DFT results

We ran HSE06 on a (100) film of Pd2Au6Al (film thickness ~14 Å, plane indexed on the ordered lattice) and found that its DOS within ~0.2 eV of E_F is 0.271 states/eV per atom.
When a Br_{O} center (site 4 of 6) in TaNbO5 (space group P2/m, No. 10) (substituted fraction x = 1/20) is calculated with r2SCAN, the calculated largest spacing between adjacent energy levels near the Fermi level is 2.543 eV and the calculated HOMO-LUMO gap is 0.000 eV.
When the NpS2(001) surface (space group P4/nmm, No. 129) (14.9 Å thick) is calculated with PBEsol, the magnetic moment per atom is 1.17 μB/atom.
When the TaW3Mo8(001) surface (space group Immm, No. 71) (14.2 Å thick) is calculated with r2SCAN, the surface energy γ is 3.60 J/m2.